{"compound": "hydroxylated monoclinic HfO₂(001) surface (7.6 bridging OH/nm²)", "system": "surface Hf atom (bonded to 6 O; 1.5 Å below the adsorbate-free surface's top heavy atom) beside reacted Zr(NMe2)4 (turned into C8H26N4Zr (with H2 from the slab, on O)), at a coverage of 0.95/nm²", "method": "HSE06 ΔSCF on r²SCAN+rVV10 geometries", "remark": "its lab check passed, but had no case like this; other products may be lower; less sure for a transition metal in a compound", "hafnium 4f7/2 core-electron binding energy shift (ΔCEBE) from the same level in the substrate [eV]": -0.32}